Computed values

tetragonal Sc5RuCu4 intermetallic in No. 123 by r²SCAN => interband ε2 (0.5 eV) 57, interband ε2 (0.75 eV) 22, interband ε2 (1 eV) 11, interband ε2 (1.25 eV) 12, interband ε2 (1.5 eV) 12, interband ε2 (2 eV) 9.5